DFT results

tetragonal Sc5Ru4In (space group P4/mmm) was studied in PET-MAD-S 1.6 (machine-learned potential), where its elastic constant C44 equals 44.73 GPa, its Poisson's ratio (Hill average) equals 0.286, its longitudinal speed of sound in a polycrystal equals 4.986 km/s, its transverse speed of sound in a polycrystal equals 2.729 km/s and its elastic Debye temperature equals 348.8 K. Au substituting for Pt in SrCaPtAl (space group R3m) (25% Au) was studied in WC, where its density of states within about 0.4 eV of the Fermi level equals 0.771 states/eV per atom. Within GGA-PBEsol, the monoclinic LaCoC (010) surface (space group P21/c) (6.2 Å film) is found to have a surface energy of 1.57 J/m2. Ge substituting for Al (5-fold site) in La2Zn5Al3 (space group C222) (1 in 9) was studied in r²SCAN+SOC, where its density of states within about 0.4 eV of the Fermi level equals 0.384 states/eV per atom. The (11-20) surface of HgZn4Te5 (space group R3m) (8.7 Å film) was studied in r²SCAN, where its surface energy equals 0.25 J/m2. Within PET-OMat-S (machine-learned potential), rhombohedral SrCa8Pd6 (space group R-3) (remark: without LO-TO splitting) is found to have a top optical phonon of 212 cm-1. The point defect Vac_Bi⁰ in a sheet of Bi2Sb2S3Te3 (20-atom cell) was studied in r²SCAN+rVV10 (remark: doubtful), where its net spin moment of the cell equals 0.334 μB and its largest spin moment on one atom equals 0.038 μB. Within GGA-PBEsol, tetragonal Zr5RuCo4 (space group P4/mmm) is found to have a bulk modulus of 148 GPa. trigonal Pt3CuAl6 (space group P3m1) was studied in r²SCAN, where its density of states within about 0.4 eV of the Fermi level equals 0.172 states/eV per atom. Within HISS, the (110) surface of FeCo2Ni (space group P4mm) (7.0 Å film) is found to have a density of states within about 0.2 eV of the Fermi level of 0.138 states/eV per atom, a spin polarisation near the Fermi level of 40.91 % and a largest spin moment on one atom of 3.361 μB. Within mBEEF, BaRh2B2 (space group I4/mmm) is found to have a density of states within about 0.4 eV of the Fermi level of 0.257 states/eV per atom. The point defect Bi_Si (5-fold site) in tetragonal BaPdSi3 (space group I4mm) (1 in 15) was studied in HSE, where its density of states within about 0.4 eV of the Fermi level equals 0.283 states/eV per atom.